Simulation summary

r2SCAN, with independent particles gives HfZr5N4 (C2/m) a k_film(365 nm) of 2.23 and an index of refraction of the film at 365 nm of 1.99.
r2SCAN, with independent particles predicts that Zr8O2N3 (C2/m) has a k_film(365 nm) of 2.18 and an index of refraction of the film at 365 nm of 2.43.
r2SCAN, with independent particles predicts that Y₄GeS₃ (Cmmm, orthorhombic) has a k_film(365 nm) of 1.38 and an index of refraction of the film at 365 nm of 2.14.
r2SCAN, with independent particles gives NbZr₃C₄ (R-3m, rhombohedral) a k_film(365 nm) of 1.96 and an index of refraction of the film at 365 nm of 3.05.
r2SCAN, with independent particles gives Pd₃Sc₂Si₂ (Pbam, orthorhombic) a k_film(365 nm) of 2.38 and an index of refraction of the film at 365 nm of 2.58.
r2SCAN+rVV10, with independent particles gives Ta2TeSe2 (P21/m) a k_film(365 nm) of 1.80 and an index of refraction of the film at 365 nm of 3.26.
r2SCAN, with independent particles predicts that MnCrSb₂ (P-3m1, trigonal) has a k_film(365 nm) of 2.34 and an index of refraction of the film at 365 nm of 2.52.
r2SCAN, with independent particles predicts that CoScB₄ (Pbam, orthorhombic) has a k_film(365 nm) of 2.23 and an index of refraction of the film at 365 nm of 3.00.
r2SCAN with the gap of HSE06, with independent particles predicts that Sc2Ti2O7 (Fd-3m) has a k_film(365 nm) of 0.00 and an index of refraction of the film at 365 nm of 2.52.
r2SCAN, with independent particles predicts that BiPr₂Te (I4₁/amd, tetragonal) has a k_film(365 nm) of 1.73 and an index of refraction of the film at 365 nm of 2.78.
r2SCAN, with independent particles gives Cu2HgSnS4 (I-42m) a k_film(365 nm) of 0.75 and an index of refraction of the film at 365 nm of 2.92.
r2SCAN, with independent particles predicts that MAX-phase AlHf₂C has a k_film(365 nm) of 2.45 and an index of refraction of the film at 365 nm of 2.66.
r2SCAN, with independent particles gives RhScSi₂ (Pnma, orthorhombic) a k_film(365 nm) of 2.78 and an index of refraction of the film at 365 nm of 2.90.
r2SCAN with the gap of HSE06, with independent particles predicts that Ba2CoO4 (Pnma) has a k_film(365 nm) of 0.19 and an index of refraction of the film at 365 nm of 2.35.
r2SCAN, with independent particles predicts that Y₂PS (R-3m, rhombohedral) has a k_film(365 nm) of 1.15 and an index of refraction of the film at 365 nm of 2.63.
r2SCAN, with independent particles predicts that Sc2SbP (P63/mmc) has a k_film(365 nm) of 2.34 and an index of refraction of the film at 365 nm of 2.40.